{"compound": "As in place of one Co atom in the top plane of the Co/Si-terminated CoSi2(110) surface", "method": "RPBE on rescaled rev-vdW-DF2 geometries", "remark": "the same calculation in rev-vdW-DF2 missed its lab check on pure metals", "As-for-Co substitutional energy with μ(As) = E(AsH3, gas) − (3/2)E(H2, gas) and μ(Co) = E(FM bulk Co) per atom [eV]": -0.07, "segregation energy relative to the equivalent site 3.8 Å below the surface (negative if this site is favored) [eV]": -2.03}
{"compound": "amorphous InGaZnO4 of low density (5.24 g/cm³)", "system": "O atom (bonded to 2 In and 1 Zn at 1.90 to 2.08 Å), defect-free, quenched sample 8", "method": "LAK on r2SCAN geometries", "remark": "such values missed their lab check; a learned potential made the glass", "nuclear quadrupole coupling constant C_Q of ¹⁷O [MHz]": 4.37}
{"compound": "ZrO2 (polar orthorhombic, No. 29) doped with Ga and Ta on 3.12% and 3.12% of the cation sites respectively", "system": "0 GPa, Zr30GaTaO64 quasirandom supercell, single configuration, single domain, 1-axis on the long axis, 3-axis on the polarization vector as defined from cubic fluorite", "method": "DFT (LDA)", "remark": "not checked against measurements", "elastic stiffness C44 [GPa]": 82, "elastic stiffness C55 [GPa]": 89, "elastic stiffness C66 [GPa]": 124}
{"compound": "gas-phase dissociative electron attachment e⁻ + InMe2(OAc) → InMe2 + OAc⁻", "method": "r2SCAN-D4//ωB97X-D3(BJ)", "remark": "not checked against measurements", "Eth (thermochemical, 0 K) [eV]": 1.36}
{"compound": "amorphous Si3N4 with 4.3 NH2 and 4.3 NH per 100 Å² of surface", "system": "reaction N-H* + Mo(NtBu)2(NMe2)2 → N-Mo(NtBu)2(NMe2)* + HNMe2 (Mo(NtBu)2(NMe2)2 = bis(tert-butylimido)bis(dimethylamido)molybdenum), 2.33 nm² surface unit cell, gas-phase pressure of 10 Pa", "method": "transition-state theory on rev-vdW-DF2//r2SCAN+rVV10", "remark": "this method missed its lab check on sticking probabilities; its edge-sharing tetrahedra may be unusually reactive; one patch of a glass that a learned potential made; the slab has a lower form", "log₁₀ of the net reaction rate per surface site (s⁻¹) at 150 °C, side reactions ignored": -2.8, "log₁₀ of the net reaction rate per surface site (s⁻¹) at 250 °C, side reactions ignored": -3.2, "log₁₀ of the net reaction rate per surface site (s⁻¹) at 350 °C, side reactions ignored": -3.5, "log₁₀ of the net reaction rate per surface site (s⁻¹) at 450 °C, side reactions ignored": -3.7}
{"compound": "acid dissociation [MnCl2(H2O)4] ⇌ [MnCl2(OH)(H2O)]⁻ + H⁺ + 2 H2O in water", "method": "ωB97M-V/C-PCM//B3LYP-D4 with no outer waters and a literature proton hydration energy", "remark": "the same calculation in ωB97M-V/SMD missed its lab check", "acidity constant pK_a at 25 °C": 11.3}
{"compound": "CH on the Al-terminated (110) surface of Al3Ta", "method": "rev-vdW-DF2", "remark": "this method missed its lab check", "E_form using CH4 gas and H2 gas as references [eV]": 1.43}
{"compound": "free-standing Hf0.5Zr0.5O2 slab (parent phase: monoclinic P21/c, orientation: (010), cation layers: 6)", "system": "Hf/Zr alternating plane by plane, after adsorption of 4 H2O per side per 27 Å² cell", "method": "one-shot HSE06 on r2SCAN+rVV10 orbitals and geometries", "remark": "not checked against measurements; some molecules are loosely bound and turn easily; sensitive to the arrangement of H", "shift in bulk-based ionization potential from the bare-slab value (averaged over both surfaces) [eV]": -1.93}
{"compound": "dissociative electron ionisation of an isolated SiH2BrI molecule giving neutral SiH2Br, I⁺ and 2 outgoing electrons", "method": "B2GP-PLYP-D3(BJ)//ωB97X-D3(BJ)", "remark": "not checked against measurements", "Eth (thermochemical, 0 K) [eV]": 13.37}
{"compound": "amorphous Ga-Zn oxide (Ga:Zn = 2:1)", "system": "O atom (bonded to 2 Ga and 1 Zn; 3.74 Å from the defect) at an O vacancy holding one H (charge +1; as H on metal; the missing O was bonded to 3 Ga; nearest metals Ga at 1.8 Å, Ga at 2.0 Å, Ga at 2.3 Å, Ga at 3.3 Å and Zn at 3.4 Å)", "method": "HSE06 on r2SCAN geometries", "remark": "such values missed their lab check; a learned potential made the glass; the sign means little, as η is near 1", "nuclear quadrupole coupling constant C_Q of ¹⁷O [MHz]": -4.63}
{"compound": "wurtzite-structure Ga0.75Sc0.25N with 25% of its cation sites occupied by Al", "system": "cell and ions relaxed to zero stress, one Ga24Sc12Al12N48 SQS cell, single ferroelectric domain", "method": "DFT-r2SCAN", "remark": "the same calculation in r2SCAN+rVV10 missed its lab check", "piezoelectric coefficient d33 [pm/V]": 9.7, "piezoelectric coefficient d31 [pm/V]": -3.8, "piezoelectric coefficient d15 [pm/V]": -2.9, "effective d33,f of a film clamped by its substrate, along c [pm/V]": 6.31}
{"compound": "amorphous In-Zn oxide (In:Zn = 1:2)", "system": "In atom (bonded to 6 O; 3.96 Å from the defect) at an O vacancy holding one H (charge -1; as H on metal; the missing O was bonded to 4 In; nearest metals In at 1.9 Å, In at 2.2 Å, In at 2.3 Å, In at 2.7 Å and Zn at 2.9 Å)", "method": "HSE06 on r2SCAN geometries", "remark": "such values missed their lab check, which had only other elements; a learned potential made the glass; it may ionize in a larger cell; metals trap two of the electrons, and in HSE06 such forms are almost never as stable as charge +1", "¹¹⁵In nuclear quadrupole coupling constant (C_Q) [MHz]": -149}